Compound	System	Theory	Result
Zn/Mo co-substituted ZrO2 (monoclinic, P21/c) with cation fractions of 3.12% and 3.12%, respectively	stress-free, one quasi-random Zr30ZnMoO64 cell	r2SCAN+rVV10	average AIM (Bader) charge of Zn 1.42 e; average AIM (Bader) charge of Zr 2.68 e; average AIM (Bader) charge of Mo 2.84 e; average AIM (Bader) charge of O -1.32 e
ZnO constrained to the flat-layered hexagonal structure with Mg (25% of total cations) segregated to every second cation layer along [0001]	stress-free, Zn36Mg12O48 cell	r2SCAN+rVV10	average AIM (Bader) charge of Zn 1.30 e; average AIM (Bader) charge of Mg 1.74 e; average AIM (Bader) charge of O -1.41 e
antipolar orthorhombic (Pbca) Hf0.5Zr0.5O2 doped with 6.25 cat.% Zn, charge-compensated by oxygen vacancies on 3.12% of the O sites	stress-free, one quasi-random Hf15Zr15Zn2O62 cell	r2SCAN+rVV10	average AIM (Bader) charge of Zn 1.36 e; average AIM (Bader) charge of Hf 2.72 e; average AIM (Bader) charge of Zr 2.69 e; average AIM (Bader) charge of O -1.35 e
Cd-doped rocksalt ZnO with 25% of the cation sites substituted	stress-free, one quasi-random Zn36Cd12O48 cell	r2SCAN+rVV10	average AIM (Bader) charge of Zn 1.32 e; average AIM (Bader) charge of Cd 1.26 e; average AIM (Bader) charge of O -1.31 e
wurtzite ZnO with Hf on 4.17% of the cation sites and compensating vacancies on 4.17% of the cation sites	stress-free, one quasi-random Zn44Hf2O48 cell	r2SCAN+rVV10	average AIM (Bader) charge of Zn 1.29 e; average AIM (Bader) charge of Hf 2.59 e; average AIM (Bader) charge of O -1.29 e
B4-type ZnO with 50% of its cation sites occupied by Mg, columnar dopant ordering along the c axis	stress-free, Zn24Mg24O48 cell	r2SCAN+rVV10	average AIM (Bader) charge of Zn 1.27 e; average AIM (Bader) charge of Mg 1.73 e; average AIM (Bader) charge of O -1.50 e
Be-doped rocksalt Zn0.67Mg0.33O with 8.33% of the cation sites substituted	stress-free, one quasi-random Zn28Mg16Be4O48 cell	r2SCAN+rVV10	average AIM (Bader) charge of Zn 1.32 e; average AIM (Bader) charge of Mg 1.75 e; average AIM (Bader) charge of Be 1.76 e; average AIM (Bader) charge of O -1.50 e
wurtzite ZnO alloyed with Li and In at 8.33% and 8.33% of the cation sites, respectively	stress-free, one quasi-random Zn40Li4In4O48 cell	r2SCAN+rVV10	average AIM (Bader) charge of Zn 1.28 e; average AIM (Bader) charge of Li 0.89 e; average AIM (Bader) charge of In 1.84 e; average AIM (Bader) charge of O -1.30 e
wurtzite ZnO with 4.17% uncompensated vacancies on the oxygen sublattice	stress-free, Zn48O46 cell	r2SCAN+rVV10	average AIM (Bader) charge of Zn 1.23 e; average AIM (Bader) charge of O -1.29 e
tetragonal (P42/nmc) ZrO2 co-doped with 3.12 at.% Zn and 3.12 at.% W (cation basis)	stress-free, one quasi-random Zr30ZnWO64 cell	r2SCAN+rVV10	average AIM (Bader) charge of Zn 1.39 e; average AIM (Bader) charge of Zr 2.69 e; average AIM (Bader) charge of W 3.14 e; average AIM (Bader) charge of O -1.33 e
wurtzite-structure ZnO with 4.17% cation-site occupancy by tin and 4.17% charge-compensating metal-site vacancies	stress-free, one quasi-random Zn44Sn2O48 cell	r2SCAN+rVV10	average AIM (Bader) charge of Zn 1.29 e; average AIM (Bader) charge of Sn 2.43 e; average AIM (Bader) charge of O -1.29 e
zincblende ZnO with 33.3% Mg cation substitution	stress-free, one quasi-random Zn32Mg16O48 cell	r2SCAN+rVV10	average AIM (Bader) charge of Zn 1.27 e; average AIM (Bader) charge of Mg 1.73 e; average AIM (Bader) charge of O -1.42 e
wurtzite polymorph of Zn0.67Mg0.33O with S substituting for 4.17 of every 100 anions	stress-free, one quasi-random Zn32Mg16O46S2 cell	r2SCAN+rVV10	average AIM (Bader) charge of Zn 1.26 e; average AIM (Bader) charge of Mg 1.74 e; average AIM (Bader) charge of O -1.43 e; average AIM (Bader) charge of S -1.02 e
wurtzite Zn0.67Mg0.33O with 4.17% uncompensated vacancies on the oxygen sublattice	stress-free, one quasi-random Zn32Mg16O46 cell	r2SCAN+rVV10	average AIM (Bader) charge of Zn 1.19 e; average AIM (Bader) charge of Mg 1.73 e; average AIM (Bader) charge of O -1.43 e
wurtzite-structure ZnO with 25% of its cation sites occupied by Cd	(0001) film at +1% biaxial strain, one quasi-random Zn36Cd12O48 cell	r2SCAN+rVV10	average AIM (Bader) charge of Zn 1.29 e; average AIM (Bader) charge of Cd 1.21 e; average AIM (Bader) charge of O -1.27 e
wurtzite-structure Zn0.67Mg0.33O with 8.33% cation-site occupancy by aluminum and 4.17% charge-compensating metal-site vacancies	stress-free, one quasi-random Zn26Mg16Al4O48 cell	r2SCAN+rVV10	average AIM (Bader) charge of Zn 1.28 e; average AIM (Bader) charge of Mg 1.74 e; average AIM (Bader) charge of Al 2.57 e; average AIM (Bader) charge of O -1.48 e